First-principles data

With PBE0-D3(BJ), we obtain for gaseous Ag(hfac)(vtms) (hfac: hexafluoroacetylacetonato, vtms: vinyltrimethylsilane) a smallest Ag-O interatomic distance, central atom to ligand of 2.193 Å, a longest silver-oxygen distance from centre to ligand of 2.197 Å, a smallest Ag-C interatomic distance, central atom to ligand of 2.209 Å, a longest silver-carbon distance from centre to ligand of 2.212 Å, a q$_{IAO}$ of the central Ag of 0.81 e and a q$_{Bader}$(Ag), central atom of 0.66 e.